Compound & Symmetry & Case & Theory & Electronic DOS in a window of about ±0.4 eV centered on the Fermi energy [states/eV per atom] \\
\hline
IrNi3Ge2 & Pmc21 & neutral Ni vacancy (4-fold site), 24-atom cell & HLE17 & 0.391 \\